First-principles data

## CsMn$_{2}$SbCl$_{8}$ in R32
r2SCAN+U+rVV10 results
electron effective mass: 8.00 m_0

## K$_{2}$Nd$_{2}$PaSe$_{6}$ in C2/m
r2SCAN+rVV10 results
electron effective mass: 1.40 m_0

## Na$_{4}$AgBr$_{5}$ in R$\bar{3}$m
r2SCAN+rVV10 results
electron effective mass: 0.40 m_0

## Sr$_{2}$Ag$_{2}$TeSeF$_{2}$ in P4mm
r²SCAN results
electron effective mass: 0.31 m_0

## Na2BeBr4 in Pnma
r2SCAN+rVV10 results
electron effective mass: 0.35 m_0

## LiSnF$_{3}$ in R3m
r²SCAN results
electron effective mass: 0.57 m_0

## ordered SnSe$_{0.5}$S$_{1.5}$ in Pmn2$_{1}$
r2SCAN+rVV10 results
electron effective mass: 0.42 m_0

## Cs2ThSnTe4 in P2/m
r2SCAN+rVV10 results
electron effective mass: 0.73 m_0

## ordered VBr$_{1.5}$Cl$_{0.5}$ in C2/m
r2SCAN+U+rVV10 results
electron effective mass: 2.80 m_0

## Ba3NiRuSbO9 in P-3m1
r2SCAN+U results
electron effective mass: 21.00 m_0

## KSeH in R3m
r2SCAN+rVV10 results
electron effective mass: 0.35 m_0

## K$_{2}$SrOsO$_{5}$ in Immm
r²SCAN results
electron effective mass: 1.20 m_0